Calculated properties

1. fluorite-type PtIn2, Ga at the In position, 1/16 substitution: HSE06 density of electronic states g(E) within roughly 0.4 eV on either side of the Fermi level 0.365 states/eV per atom
2. HfAgCuIn (F-43m): PET-OMAD-S (machine-learned potential) E_form -0.11 eV per atom
3. CoPt2Cu (P4/mmm), (110) surface, 7.6-Å-thick slab: HSE06 (remark: doubtful: the cells may be in different spin or electronic states, so their differences needn't come from the stated change) workfunction 4.89 eV
4. ScHf5N6 (C2/m), neutral vacancy on the N sublattice (site 1 of 2), 36-atom cell, μi = μi(pure element): PBEsol (remark: doubtful) energy of formation 3.54 eV
5. Ti2GaC MAX phase (P63/mmc), V substituting for Ga, 1 in 8: r2SCAN a 3.057 angstrom, unit-cell parameter c 13.44 angstrom, average distance from the dopant site to its 12 nearest neighbors 2.949 angstrom, change in average atomic volume -0.108 %
6. Ag2CdSiS2Se2 (C2), Zn at the Ag position, 1/8 substitution: MACE-MPA-0 (machine-learned potential) substitution energy E_sub -0.48 eV
7. K2PbSnAs2 (P3m1): HISS+SOC theoretical minimum vertical band gap 0.772 eV
8. WTi2O6, (10-10)-cut slab, film thickness ~13 Å, plane indexed on the ordered lattice, V replacing the outermost Ti atoms: LDA+U density of electronic states g(E) within roughly 0.2 eV on either side of the Fermi level 0.513 states/eV per atom, spin polarization around the Fermi energy 1.74 %, max. atomic spin moment ms 2.047 Bohr magnetons